Calculated properties

DFT-r2SCAN gives an O atom (bonded to 4 Zn; 3.30 Å from the defect) at an O vacancy (charge 0; the missing O was bonded to 1 Ga and 3 Zn; nearest metals Zn at 1.7 Å, Zn at 1.7 Å, Zn at 1.9 Å, Ga at 2.1 Å and Ga at 3.3 Å) in amorphous 1:3:6 indium-gallium-zinc oxide (remark: not checked against measurements; a learned potential made the glass; with the core hole its sign may differ) a ΔEB(O 1s, initial state) with respect to the pristine-film O average of 0.03 eV and an O 1s binding energy shift in the initial-state approximation, relative to the same atom without the defect of 0.05 eV.
TASK on r2SCAN geometries gives heavily doped CdTe (F-43m) with 3.12% substitution of Te by P ([P] = 4.5×10²⁰ cm⁻³) (periodic array of neutral dopants, at the undoped r2SCAN+rVV10 lattice, no spin-orbit coupling) (remark: the same calculation in HSE06 missed its lab check) a shift of the absorption onset to higher energy on adding as many holes to the rigid bands of the undoped host of 0.241 eV, an optical effective mass m*_opt (undoped host, rigid bands, same hole concentration) of 0.619 m0 and a ħω_p (unscreened, undoped host in the RBA, equal hole density) of 1.00 eV.
DFT-HSE06 gives Cd on Ga's site next to F on N's site in wurtzite GaN (space group P63mc) (in its lowest form at each charge) (remark: not checked against measurements) a V_rel (q = -1, EF = VBM) of 12.2 Å^3, a defect relaxation volume in charge state -1 at EF = E_CBM of 6.1 Å^3, a strain derivative of the defect formation energy, dE_f/dε, for biaxial tension in the (001) plane, q = -1, EF at the VBM of -105 meV/%, a strain derivative of the defect formation energy for uniaxial stress along [100] (tensile strain positive), charge state -1, EF at the VBM, minimum over defect orientations of -49 meV/% and a maximum strain derivative of the defect formation energy over orientations, uniaxial tension along [100], charge state -1, Fermi level at the VBM of -12 meV/%.
RPBE//rev-vdW-DF2 gives AlH(CH₃)(ads) on (Al,Ni)-terminated NiAl(110) with CH₃(ads) already present at 5.3 nm⁻² (0.94 nm² cell) (remark: the same calculation in rev-vdW-DF2 missed its lab check on clean surfaces) an energy of formation from Al(s) and CH₄(g) of 0.00 eV and a coverage-induced change in adsorption energy from the clean surface (positive if weaker) of 0.11 eV.
r2SCAN+rVV10 with HSE06 band edges gives interstitial W in BiSbTe3 (space group P2/m) (an ordered alloy, in the growth that favours it most, with chemical potentials relative to the elements of 0 eV for W) (remark: an unsure finite-size correction; a lower state may be missing; not checked against measurements) an energy of formation for net charge +6 with the electron chemical potential at the VBM of 2.37 eV, an energy of formation for net charge +4 with the electron chemical potential at the VBM of 2.13 eV, an energy of formation for net charge +3 with the electron chemical potential at the VBM of 2.02 eV, an energy of formation for net charge +2 with the electron chemical potential at the VBM of 2.29 eV, an energy of formation for net charge +1 with the electron chemical potential at the VBM of 2.78 eV and an energy of formation for net charge 0 with the electron chemical potential at the VBM of 3.07 eV.
r2SCAN+rVV10 predicts that the etch step XeF2(g) → 2 F (each on 1 Ga) + Xe (near the surface, with no covalent bond to it) (XeF2 breaking its Xe-F bond) on GaSb(110) (clean surface) (1.58 nm² cell) has an outward supercell dipole with surface-bound products minus that of the starting surface of -0.32 e Å.
rev-vdW-DF2//r2SCAN+rVV10 predicts that the reaction Al* + F* + Sn(acac)2(g) → Al(acac)* + SnF(acac)(g) at a top Al atom (originally bonded to 6 F) on 6-coordinate surface site on α-AlF₃(011̄2) (1.92 nm² cell) (remark: not checked against measurements) has an energy of reaction for ligand uptake of -1.31 eV.
r2SCAN with a full core hole predicts that an O atom (neighbours In at 2.09 Å (which has 5 O), In at 2.18 Å (6 O), In at 2.22 Å (6 O), In at 2.27 Å (6 O)) in amorphous In₂O₃ (defect-free, quenched sample 7, 1 eV broadening, energy scale calibrated to ZnO's measured peak) (remark: not checked against measurements; a learned potential made the glass) has an O K-edge XAS peak cross-section (1st of 3 peaks) of 1.17 Mb, an O K-edge absorption cross section at the 2nd of 3 peaks of 0.84 Mb and a σ_peak (O K-edge XAS, peak 3 of 3) of 0.87 Mb.
HSE06//r2SCAN+rVV10 gives the removal of one surface atom as H2O(g) on rearranged hydroxyl-terminated (OH) hexagonal La₂O₃(0001) slab after HCl adsorption at 3.3 molecules nm⁻² (1.20 nm² cell) (remark: not checked against measurements; a rebuilt layer, which a real surface needn't reach; an upper bound) an energy required for removal at the least strongly held site found, any ligands being taken from the surface of 1.92 eV.
r2SCAN+rVV10 gives Pca2₁ HfO₂ with 6.25% Y on cation sites and compensating vacancies on 1.56% of O sites, dopants filling adjacent cation planes perpendicular to the b axis in turn (stress-free, Hf30Y2O63 cell) (remark: not checked against measurements) a Hill-averaged bulk modulus of 216 GPa and a Hill average of the shear modulus, μH of 111 GPa.
PBEsol on HSE06 geometries predicts that lithium incorporated on the gallium sublattice in monoclinic gallia (charge 0, spin 1, on the Ga site with 4 O at a mean 1.84 Å, about C1 symmetry, nucleus: Ga with 4 O at 1.82 to 1.89 Å, 3.54 Å from the atom with the most spin) has a ⁶⁹Ga quadrupole coupling constant of -20.9 MHz and a site spin magnetisation (Voronoi-cell integration) of -0.004 electrons.
DFT-HSE06 predicts that a substitutional phosphorus atom adjacent to a substitutional gallium atom in diamond-cubic germanium (in its lowest form at each charge) has a one third of the trace of the isotropic elastic dipole tensor, Tr(P)/3, in the 0 charge state (positive if the defect expands the lattice) of -1.9 eV.
HSE06-D3(BJ)//r2SCAN+rVV10 predicts that the reaction Cd(TMEDA)* + 2 F* → Cd vacancy + CdF2(TMEDA)(g) (TMEDA = tetramethylethylenediamine) at a top Cd atom (originally bonded to 7 F) on CdF2(111) (1.50 nm² cell) (remark: not checked against measurements) has an energy to desorb the etch product of 4.08 eV.
HISS predicts that Si on Al's site near the interface of Al2O3 on Si(001) (7.1 Å into the amorphous Al2O3 from interface 2, the lower (001) face of Si against Al2O3, at a site bonded to 5 O) (remark: one site in one model; shallow levels aren't counted; includes a wider rearrangement of the stack) has a stable charge state throughout the Si band gap of 1 e.
rev-vdW-DF2 gives a SiCl₄ surface species on the mixed Ni–Si termination of NiSi(111) with cyclopentadienyl (Cp) preadsorbed at an areal density of 1.9 nm⁻² (1.54 nm² cell) (remark: this method missed its lab check on clean surfaces; the clean surface's cell may differ in width) a coverage-induced change in adsorption energy from the clean surface (positive if weaker) of -0.09 eV.
DFT-r2SCAN predicts that Mg+W co-substituted Hf₀.₅Zr₀.₅O₂ with the tetragonal P42/nmc structure (cation-site fractions: 6.25% Mg, 6.25% W) (stress-free, one quasi-random Hf14Zr14Mg2W2O64 cell) (remark: the same calculation in r2SCAN+rVV10 missed its lab check; the tetragonal cell is distorted, and is tetragonal only on average) has a relative energy with respect to the ferroelectric Pca2_1 phase of 20.4 meV per formula unit.
r2SCAN+rVV10 gives a surface O atom (bonded to H and Si, and to Hf of the adsorbate; donating an H bond to O; level with the adsorbate-free surface's top heavy atom) beside intact adsorbed HfCl4 on hydroxylated α-quartz SiO₂(101̄0) with 7.6 vicinal silanol groups per nm² (coverage 0.76 per nm²) a bonded O–H distance of 1.01 Å, a bonded O–Si distance of 1.65 Å, an O–Hf bond length to the adsorbate of 2.29 Å and a d(H···O) of the donated H-bond of 1.55 Å.
PBEsol ΔSCF on r2SCAN geometries gives germanium incorporated on the silicon sublattice adjacent to a carbon-on-silicon antisite defect in 4H-carborundum (4H polytype, charge 0, on the Si site with 4 C at 1.89 to 1.90 Å and the Si site with 4 C at 1.88 to 1.89 Å, atom: Ge with 4 C at 1.94 to 2.00 Å, part of the defect) (remark: such values missed their lab check) a ΔEB(Ge 2p) relative to Ge_Si (q = 0) of -0.03 eV.
rev-vdW-DF2 gives SiH₃Cl* → SiH₃* + Cl* over Ni-terminated δ-Ni₂Si(100) (axes b < a < c) in the presence of 13.4 Si per nm² (1.05 nm² cell) (remark: not checked against measurements; the surface itself rearranges) a surface reaction energy ΔE, each adsorbate in its own cell of -1.36 eV.
DFT-PBEsol gives the band of the wag of NH2 bonded to Si (the higher in wavenumber of 2 such; one mode per cell) at the reacting site after the step N-H* + MoO2Cl2 → N-MoO2Cl* + HCl on Si(100)-2×1 saturated with one NH₂ and one H per dimer (NH₂ groups aligned on one side of the row) (1.2 nm² cell) (remark: the product may have lower forms) a band position (harmonic approximation) of 645 cm⁻¹.
r2SCAN+rVV10 gives ZnO (wurtzite), Na content 8.33% and In content 8.33% of cation sites (stress-free, one quasi-random Zn40Na4In4O48 cell, uniform polarization reversal through the layered hexagonal structure) (remark: this method missed its lab check; real films switch at far lower fields) a theoretical intrinsic coercivity from the steepest slope of the polarization-reversal path, forward of 11.2 MV/cm and an intrinsic coercive field from max. dE/dP along the path, backward switching of 9.2 MV/cm.
r2SCAN+rVV10 predicts that the reaction O-SiMe2(NMe2)* + H2O → O-SiMe2(OH)* + HNMe2 (co-reactant's ligand exchange; following O-H* + SiMe2(NMe2)2 → O-SiMe2(NMe2)* + HNMe2; the grafted Si is bonded to one O of the surface) on amorphous InGaZnO4 with 6.9 OH per nm² (1.16 nm² cell) (remark: one patch of a glass that a learned potential made) has a final length of the Si-O bond formed in the reaction of 1.68 Å and a final length of the H-O bond formed in the reaction of 0.98 Å.
r2SCAN with semicore states predicts that an O atom (bonded to 1 In, 1 Ga and 2 Zn at 2.01 to 2.13 Å) in amorphous 5:1:6 indium-gallium-zinc oxide (defect-free, quenched sample 5) (remark: such values missed their lab check; a learned potential made the glass) has a ¹⁷O QCC (C_Q) of -1.84 MHz.
rev-vdW-DF2 predicts that the reaction TiCpCl* → Ti(Cp)* + Cl* on Si/Ti-terminated C54-TiSi2(131) (axes a < b < c) has a breaking Ti-Cl bond distance at the TS of 2.95 Å, a ν_imag of the transition state (magnitude, slab frozen) of 53 cm⁻¹, a total net Bader charge of the adsorbed species in the TS geometry of 0.24 e and a ZPE difference between transition state and initial state of 0.01 eV.
G0W0@ωB97X-D3(BJ)//ωB97X-D3(BJ) predicts that gaseous SnCl(OH)3 (name: chlorotrihydroxotin) has an EB of occupied level 1 (numbered from the HOMO, degenerate levels grouped) of 12.2 eV.
r2SCAN with semicore states predicts that a Zn atom (bonded to 4 O at 1.97 to 2.06 Å) in amorphous gallium-zinc oxide (1:2 Ga:Zn) (defect-free, quenched sample 3) (remark: such values missed their lab check; a learned potential made the glass) has a ⁶⁷Zn quadrupole coupling C_Q (eQV_zz/h) of 18.8 MHz.
PBEsol ΔSCF on HSE06 geometries gives an N atom (bonded to 1 H at 1.00 Å and 3 Ga at 1.96 Å; bonded to the added H; 1.4 Å into the GaN from the interface at the Ga face (0001) of GaN) at interstitial H (charge +1; 2.4 Å into the GaN from the interface at the Ga face (0001) of GaN) in a stack of pseudomorphic Al₀.₂₅Ga₀.₇₅N/GaN(0001) (remark: atoms' shifts narrowly missed their lab check; one small model of the interface; the alloy is an ordered stand-in) a N 1s core-level shift relative to the mean binding energy inside defect-free GaN of 1.14 eV, a N 1s binding energy shift due to initial-state effects, relative to the line averaged over the GaN interior before the defect is introduced of 0.75 eV and a N 1s final-state shift vs. the average peak position in the interior of the pristine GaN of 0.39 eV.
r2SCAN+rVV10 predicts that (0001)-oriented wurtzite Al₀.₆₇Sc₀.₃₃N between short-circuited titanium-terminated TiN(111) electrodes (8 cation planes thick, ordered alloy with zigzag chains of the rarer cation, rock-salt TiN strained to fit the film, abrupt single-domain model, with Nb in place of the metal of the electrode's first plane at its top interface, polarized away from the top interface, at the interface that the polarization points away from) (remark: not checked against measurements; the electrode is strained by up to 5.6%) has a number of contacts from film Sc to electrode Nb, normalized by interface area of 14.5 per nm², a shortest distance from a film scandium atom to an electrode niobium atom of 2.77 Å and an avg. contact length, film Sc to electrode Nb of 3.26 Å.
one-shot HSE06 on r2SCAN+rVV10 orbitals and geometries predicts that a freestanding (111)-oriented monoclinic ZrO₂ (P21/c) thin film with a thickness of 6 cation layers (bare, doped with 1 Ti for Zr per 49 Å² cell, dopants in the middle layers) (remark: not checked against measurements) has a ΔE_sol (host + rutile TiO₂ → doped host + monoclinic ZrO₂) of 0.418 eV per Ti.
DD-PBE0 on HSE06 geometries predicts that zinc incorporated on the tin sublattice adjacent to antimony incorporated on the tin sublattice in rutile stannic oxide (space group P4₂/mnm) (charge +1, spin 1, about C1 symmetry, nucleus: Sn with 6 O at 2.00 to 2.16 Å, 2.16 Å from the atom with the most spin, mean of 2 alike) has a site spin magnetisation (Voronoi-cell integration) of -0.006 electrons.
ωB97M-V//ωB97X-D3(BJ) gives the gas-phase protolysis Ni(CH2CHCH2)Cp + CH3CH2OH → Ni(CH3CH2O)Cp + CH3CHCH2 (remark: this method missed its lab check on activation energies; spin-contaminated) a ΔH‡ (298 K, singlet path, vs. separated reactants) of 69.3 kJ/mol.
DFT-PBEsol gives atomic hydrogen adsorbed on the (111) surface of aluminium (space group Fm3̄m) (unreconstructed, with the B step (close-packed, with a triangular microfacet), on the vicinal (332) surface with terraces 13.1 Å wide, one H per 8.5 Å of step, with H at the step, bonded to 1 Al of the step's edge) (remark: not checked against measurements) a ΔE vs. lowest-energy terrace site of -0.14 eV.